Simulation summary

At the PBE level, orthorhombic PdCs2 [Pnma, No. 62] shows a calculated lowest direct bandgap of 1.17 eV. At the r2SCAN+U level, rhombohedral V3Fe5O12 [R3, No. 146] shows a calculated lowest direct bandgap of 0.90 eV.